Q: What does DD-PBE0 on HSE06 geometries give for La on Zr's site next to a vacancy of O in monoclinic ZrO2 (P21/c) (charge +2, spin 1/2, on the O site with 3 Zr at a mean 2.09 Å, about C1 symmetry, nucleus: Zr with 6 O at 1.98 to 2.15 Å, 2.15 Å from the atom with the most spin) (remark: the isotropic part is numerically unsure by about 3 MHz; the isotropic part lacks core polarization)?
A: The a<sub>iso</sub>(⁹¹Zr) is 11.3 MHz.